When orthorhombic Zr₂Ni₃Si₄ (space group Cmce, no. 64) is calculated with r2SCAN, the modulus of rigidity is 105 GPa and the Young's modulus is 264 GPa.

We ran r2SCAN+rVV10 on orthorhombic Ag₂SeO₄ (space group Fddd, no. 70) and found that its modulus of rigidity is 10 GPa and its Young's modulus is 30 GPa.